Calculated properties

Compound & Theory & Length of the breaking Hf-Cl bond in the transition state [Å] & Absolute value of the transition-state imaginary frequency, frozen slab [cm^-1] & q$_{Bader}$(ads) at the TS [e] & ΔZPE‡ (forward) [eV] \\
\hline
the reaction Hf(NH2)CpCl* → Hf(NH2)(Cp)* + Cl* on Hf/N-terminated HfN(100) & rev-vdW-DF2 & 3.34 & 61 & -0.66 & -0.02 \\